* tetragonal Sr$_{2}$Ir$_{2}$AlSi (No. 99), biaxial ε$_{∥}$ = -3%, (001) plane: hybrid DFT (HSE06) computed bandgap 0.00 eV
* InGa3N4 (R3m): DFT (PBEsol) min. optical phonon freq. at Γ (imag. as negative) 73.93 1/cm
* K3H3BrCl2I3 (P1): DFT (LDA) (remark: doubtful: it includes the strain energy of another functional's geometry) ΔE$_{f}$ -1.18 eV/atom
* ZrRh3B (Pm-3m): DFT (r2SCAN) (remark: without LO-TO splitting) maximum zone-center phonon frequency (no LO-TO splitting) 553 1/cm
* Co5PtCu6 (P-62m): EAM (force field) bulk modulus B$_{0}$ 157 GPa
* monoclinic ordered Sc$_{0.25}$In$_{0.25}$Al$_{0.5}$N (No. 12): PET-OMat-S (machine-learned potential) (remark: without LO-TO splitting) maximum zone-center phonon frequency (no LO-TO splitting) 631 1/cm
* trigonal Pb$_{2}$HgS$_{2}$Se (No. 164): hybrid DFT (HSE06) computed smallest valence-to-conduction band gap at the same k-point 1.125 eV, directional harmonic mean hole mass ⟨1/m$_{h}$*⟩⁻¹ 0.540 mₑ
* tetragonal V$_{2}$PtGa (No. 123): DFT (r2SCAN) ΔE$_{f}$ -0.47 eV/atom
* Sr2Bi2O7 (Imma), -1.6% uniaxial strain along [001]: r2SCAN+D3(BJ)+SOC strain energy E$_{s}$ 2.023 meV/atom, uniaxial stress (tension positive) -2.713 GPa
* Nb3Te2 (I4/mmm), +2% biaxial strain in the (001) plane: rVV10 atomic volume 24.0 Å^3/atom
* orthorhombic NbMoSi (No. 46): DFT (r2SCAN) ΔE$_{f}$ -0.47 eV/atom
* trigonal BaSr$_{2}$ZnSi$_{2}$O$_{8}$ (No. 164): DFT (r2SCAN) cell parameter a 5.507 angstrom, length of lattice vector c 7.029 angstrom, density 5.057 g/cc, average nearest-neighbor distance 1.851 angstrom, d$_{min}$(O–first shell) 1.600 angstrom, maximum first-shell bond length around oxygen 1.643 angstrom